Simulation summary

r2SCAN+rVV10 predicts that ZnSnAs2 (zinc tin arsenide) (space group P-4m2) has a shear modulus of 35.8 GPa, an elastic modulus of 90.9 GPa, a lateral contraction ratio ν of 0.27, a density of 5.56 g cm⁻³, a bulk modulus of elasticity of 65.6 GPa and a universal anisotropy index A^U of 0.61. Experimentally, ZnSnAs2 (I-42d) has a Young's modulus of 98 GPa and a density of 5.53 g/cm³ (298 K, pycnometry).
DFT-r2SCAN predicts that TiFePd4 (space group Cmmm) has a shear modulus of 64.0 GPa, an elastic modulus of 171 GPa, a lateral contraction ratio ν of 0.33, a density of 10.1 g cm⁻³, a bulk modulus of elasticity of 172 GPa and a universal anisotropy index A^U of 0.70.
r2SCAN+rVV10 gives LaAgSnSe3 (space group P2_1/m) a shear modulus of 21.9 GPa, an elastic modulus of 55.8 GPa, a lateral contraction ratio ν of 0.28, a density of 6.23 g cm⁻³, a bulk modulus of elasticity of 35.9 GPa and a universal anisotropy index A^U of 2.2.
DFT-r2SCAN gives Ru2Sb3P (space group Pm) a shear modulus of 93.2 GPa, an elastic modulus of 228 GPa, a lateral contraction ratio ν of 0.22, a density of 8.37 g cm⁻³, a bulk modulus of elasticity of 135 GPa and a universal anisotropy index A^U of 0.47.
r2SCAN+rVV10 predicts that RbAuS (space group Cmcm) has a shear modulus of 9.6 GPa, an elastic modulus of 25.1 GPa, a lateral contraction ratio ν of 0.30, a density of 6.05 g cm⁻³, a bulk modulus of elasticity of 20.2 GPa and a universal anisotropy index A^U of 2.8.
DFT-r2SCAN predicts that Fe2Sb3Se (space group Pm) has a shear modulus of 56.5 GPa, an elastic modulus of 130 GPa, a lateral contraction ratio ν of 0.15, a density of 7.65 g cm⁻³, a bulk modulus of elasticity of 58.5 GPa and a universal anisotropy index A^U of 1.6.
r2SCAN+rVV10 predicts that C14H28N2O8 (space group P-1) has a shear modulus of 8.7 GPa, an elastic modulus of 23.0 GPa, a lateral contraction ratio ν of 0.32, a density of 1.47 g cm⁻³, a bulk modulus of elasticity of 20.1 GPa and a universal anisotropy index A^U of 3.5.
r2SCAN+rVV10 predicts that GeAs2Te4 (space group R-3m) has a shear modulus of 28.1 GPa, an elastic modulus of 68.3 GPa, a lateral contraction ratio ν of 0.22, a density of 6.32 g cm⁻³, a bulk modulus of elasticity of 36.8 GPa and a universal anisotropy index A^U of 1.7. When it is measured, the density is 6.26 g/cm³ (trigonal, X-ray density).